formula & symmetry & case & method & result \\
\hline
GdSnC & P4/nmm & - & r²SCAN & softest optical mode frequency at q = 0 (negative if unstable) 45.60 cm⁻¹ \\
CsHS & P21/m & (010) biaxial strain, ε = -0.5% & PBEsol & softest optical mode frequency at q = 0 (negative if unstable) 12.87 cm⁻¹; orientationally averaged electronic relative permittivity εr,∞ 2.997; direction-averaged n(0) 1.731 \\
W5Mo & P4/mmm & fixed Nb5Mo cell & PBEsol & softest optical mode frequency at q = 0 (negative if unstable) 81.15 cm⁻¹ \\
TaRhAgCu & F-43m & - & PET-OMat-S (machine-learned potential) & softest optical mode frequency at q = 0 (negative if unstable) 115.6 cm⁻¹ \\
SrPbO3 & R-3 & - & r²SCAN & softest optical mode frequency at q = 0 (negative if unstable) 100.5 cm⁻¹; orientationally averaged electronic relative permittivity εr,∞ 4.335; direction-averaged n(0) 2.082; refractive index difference ne − no -0.194 \\
Ca3AuN & Pm-3m & -2.4% uniaxial strain along [001] & HSE06 & softest optical mode frequency at q = 0 (negative if unstable) 72.19 cm⁻¹ \\
Sb2S5 & C2/c & - & HSE06 & softest optical mode frequency at q = 0 (negative if unstable) 27.24 cm⁻¹ \\
KIrS2 & R3m & - & PBEsol & softest optical mode frequency at q = 0 (negative if unstable) 105.2 cm⁻¹ \\
Cu3Ir4Sn2 & P-3m1 & fixed Cu3Ir4Ge2 cell & MACE-MPA-0 (machine-learned potential) & softest optical mode frequency at q = 0 (negative if unstable) 69.71 cm⁻¹ \\
HfRuIrAl & F-43m & uniaxial [111] strain of +1% & vdW-DF2 & softest optical mode frequency at q = 0 (negative if unstable) 148.3 cm⁻¹ \\
MgY2HfO6 & R-3 & fixed MgLa2HfO6 cell & HSE06 & softest optical mode frequency at q = 0 (negative if unstable) 125.9 cm⁻¹ \\
Cd3Hg2S4Te & Imm2 & (100) biaxial strain, ε = -3% & PET-MAD-S 1.6 (machine-learned potential) & softest optical mode frequency at q = 0 (negative if unstable) 15.16 cm⁻¹ \\
Ti6Nb3NiPd2 & Cmmm & shear strain of +3.38% between the [100] and [001] directions & r²SCAN & softest optical mode frequency at q = 0 (negative if unstable) 80.86 cm⁻¹ \\
HfZrTa2V4Ge4 & I4mm & - & PBEsol & softest optical mode frequency at q = 0 (negative if unstable) 85.08 cm⁻¹ \\
ScInAl2N4 & R-3m & at a pressure of 5 GPa & r²SCAN & softest optical mode frequency at q = 0 (negative if unstable) 125.0 cm⁻¹; lattice contribution to the thermal conductivity normal to the c axis at room temperature 16.66 W/m-K \\
Ga3PAsSb & P3m1 & - & PBEsol & softest optical mode frequency at q = 0 (negative if unstable) 45.40 cm⁻¹; mean phonon thermal conductivity κph at a temperature of 300 K 18.76 W/m-K; lattice contribution to the thermal conductivity normal to the c axis at room temperature 20.39 W/m-K; κL along the c axis at room temperature 15.49 W/m-K; mean phonon thermal conductivity κph at room temperature, excluding phonon-isotope scattering 19.15 W/m-K \\